DFT results

r2SCAN + one-dimensional multiphonon theory with HSE06 coupling run on wurtzite AlN, point defect Pt(Al), net spin moment: 1 μB for charge +2, 2 μB for charge +1 (remark: other routes probably dominate; such values missed their lab check badly, and real capture can be far faster) finished: direct multiphonon-emission cross section for valence-band hole capture at 300 K, q = +1 = 5.1e-22 cm²
HISS + one-dimensional multiphonon theory with HSE06 coupling run on tetragonal SrTiO3 (I4/mcm), point defect Mo(Ti), net spin moment: 0 μB for charge +2, 1 μB for charge +1 (remark: the carrier changes its orbital on the way; depends on the cell's size; may include a distortion of the host itself; depends on where the coupling is taken; such values missed their lab check badly, and real capture can be far faster) finished: direct multiphonon-emission cross section for valence-band hole capture at 300 K, q = +1 = 4.3e-22 cm²
DD-r2SCAN + one-dimensional multiphonon theory with HSE06 coupling run on monoclinic Ga2O3, V(O)-Al(Ga) pair, Ga site with 6 O neighbours at a mean 2.00 Å and O site with 4 Ga neighbours at a mean 2.01 Å, magnetic moment 0 μ_B at q = +2 and 1 μ_B at q = +1, metastable configuration at q = +1 (remark: one charge is never the lowest (negative U); it has rearranged away from the named sites; the pair isn't bound at some charges; from an extrapolated curve; near or past the s-wave limit, so it only shows fast capture; such values missed their lab check badly, and real capture can be far faster) finished: direct multiphonon-emission cross section for conduction-band electron capture at 300 K, q = +2 = 1.3e-11 cm²
HISS + one-dimensional multiphonon theory with HSE06 coupling run on baddeleyite (ZrO2), point defect C(i), M_tot = 1 μ_B at q = +3, M_tot = 0 μ_B at q = +2, metastable state at q = +3 (remark: one charge is never the lowest (negative U); the host also self-traps holes; the repulsion is overstated; such values missed their lab check badly, and real capture can be far faster) finished: direct multiphonon-emission cross section for valence-band hole capture at 300 K, q = +2 = 6.1e-19 cm²
r2SCAN + one-dimensional multiphonon theory with HSE06 coupling run on quartz (SiO2) (P3221), Li(i)-C(O) pair, M_tot = 2 μ_B at q = +1, M_tot = 1 μ_B at q = 0, metastable state at q = 0 (remark: the pair isn't bound at some charges; other routes probably dominate; such values missed their lab check badly, and real capture can be far faster) finished: direct multiphonon-emission cross section for conduction-band electron capture at 300 K, q = +1 = 1e-23 cm²
DD-r2SCAN + one-dimensional multiphonon theory with HSE06 coupling run on diamond (C), H(i)-Be(C) pair, net spin moment: 1 μB for charge 0, 0 μB for charge -1 (remark: from an extrapolated curve; other routes probably dominate; such values missed their lab check badly, and real capture can be far faster) finished: direct multiphonon-emission cross section for valence-band hole capture at 300 K, q = -1 = 2.1e-14 cm²
HISS + one-dimensional multiphonon theory with HSE06 coupling run on wurtzite GaN, F(i)-Sc(Ga) pair, net spin moment: 1 μB for charge 0, 0 μB for charge -1 (remark: one charge is never the lowest (negative U); one vibration describes it poorly; other routes probably dominate; such values missed their lab check badly, and real capture can be far faster) finished: direct multiphonon-emission cross section for conduction-band electron capture at 300 K, q = 0 = 9e-22 cm²
r2SCAN + one-dimensional multiphonon theory with HSE06 coupling run on 4H-SiC (P63mc), point defect Al(C), at the k site of C, total magnetic moment 2 μ_B for q = +3 and 1 μ_B for q = +2 (remark: the spin is unsure; the same atoms are lower as another defect; the repulsion is overstated; such values missed their lab check badly, and real capture can be far faster) finished: direct multiphonon-emission cross section for valence-band hole capture at 300 K, q = +2 = 1.9e-19 cm²
HISS + one-dimensional multiphonon theory with HSE06 coupling run on HfZrO4 (Pc), point defect N(i), M_tot = 1 μ_B at q = +2, M_tot = 0 μ_B at q = +1, metastable state at q = +1 (remark: the host also self-traps holes; such values missed their lab check badly, and real capture can be far faster) finished: direct multiphonon-emission cross section for valence-band hole capture at 300 K, q = +1 = 2.2e-16 cm²
HSE06 + one-dimensional multiphonon theory run on rutile TiO2, point defect Al(Ti), net spin moment: 2 μB for charge +1, 1 μB for charge 0 (remark: the carrier changes its orbital on the way; depends on the cell's size; from an extrapolated curve; other routes probably dominate; such values missed their lab check badly, and real capture can be far faster) finished: direct multiphonon-emission cross section for conduction-band electron capture at 300 K, q = +1 = 1.2e-24 cm², direct multiphonon-emission cross section for conduction-band electron capture at 450 K, q = +1 = 1.2e-23 cm², nonradiative electron capture coefficient at 300 K, direct multiphonon emission, for a center initially in charge state +1 = 1.5e-17 cm³/s
HISS + one-dimensional multiphonon theory with HSE06 coupling run on monoclinic HfO2 (P21/c), Sn on Hf's site next to Ta on Hf's site, net spin 0 μB at charge -1 and 1 μB at charge -2, in a metastable form at charge -1 (remark: such values missed their lab check badly, and real capture can be far faster) finished: direct multiphonon-emission cross section for conduction-band electron capture at 300 K, q = -1 = 4.2e-16 cm²
r2SCAN + one-dimensional multiphonon theory with HSE06 coupling run on alpha-Al2O3 (R-3c), point defect Cu(Al), net spin moment: 1 μB for charge -1, 0 μB for charge -2 (remark: from an extrapolated curve; other routes probably dominate; such values missed their lab check badly, and real capture can be far faster) finished: direct multiphonon-emission cross section for valence-band hole capture at 300 K, q = -2 = 4.3e-24 cm²
r2SCAN + one-dimensional multiphonon theory with HSE06 coupling run on bixbyite In2O3, point defect Os(In), In site, CN = 6 (O), d_avg = 2.18 Å, M = 3 μB (q = +2), 2 μB (q = +1) (remark: the host also self-traps holes; the repulsion is overstated; such values missed their lab check badly, and real capture can be far faster) finished: direct multiphonon-emission cross section for valence-band hole capture at 300 K, q = +1 = 1.9e-24 cm²
r2SCAN + one-dimensional multiphonon theory with HSE06 coupling run on bixbyite Y2O3, point defect Fe(Y), Y site, CN = 6 (O), d_avg = 2.28 Å, M = 5 μB (q = 0), 4 μB (q = -1) (remark: the host also self-traps holes; other routes probably dominate; depends on where the coupling is taken; such values missed their lab check badly, and real capture can be far faster) finished: direct multiphonon-emission cross section for valence-band hole capture at 300 K, q = -1 = 1.1e-21 cm²
HSE06 + one-dimensional multiphonon theory run on rutile SnO2 (P42/mnm), point defect Fe(Sn), net spin moment: 3 μB for charge +1, 4 μB for charge 0 (remark: a lower electronic state was found; other routes probably dominate; such values missed their lab check badly, and real capture can be far faster) finished: direct multiphonon-emission cross section for valence-band hole capture at 300 K, q = 0 = 1.1e-17 cm², direct multiphonon-emission cross section for valence-band hole capture at 150 K, q = 0 = 1.6e-17 cm², direct multiphonon-emission cross section for valence-band hole capture at 450 K, q = 0 = 7.9e-18 cm², nonradiative hole capture coefficient at 300 K, direct multiphonon emission, for a centre initially in charge state 0 = 1e-10 cm³/s, E_a of the hole-capture cross-section σ_p(T) around 300 K (initial charge state q = 0) = -0.02 eV
HSE06 + one-dimensional multiphonon theory run on ZB GaAs, point defect Fe(Ga), net spin moment: 5 μB for charge 0, 4 μB for charge -1 (remark: other routes probably dominate; such values missed their lab check badly, and real capture can be far faster) finished: direct multiphonon-emission cross section for valence-band hole capture at 300 K, q = -1 = 1.8e-17 cm², direct multiphonon-emission cross section for valence-band hole capture at 150 K, q = -1 = 4.3e-18 cm², direct multiphonon-emission cross section for valence-band hole capture at 450 K, q = -1 = 4.6e-17 cm², nonradiative hole capture coefficient at 300 K, direct multiphonon emission, for a centre initially in charge state -1 = 2.7e-10 cm³/s, E_a of the hole-capture cross-section σ_p(T) around 300 K (initial charge state q = -1) = 0.06 eV